Computed values

crystal, symmetry, method, DOS near E_F (about ±0.4 eV) [states/eV per atom], electron spin polarization in an energy window around E_F [%], largest local spin magnetic moment μ_spin [μB]
tetragonal NbMnRh6, "P4/mmm, No. 123", r2SCAN+rVV10, 0.881, 14.15, 3.947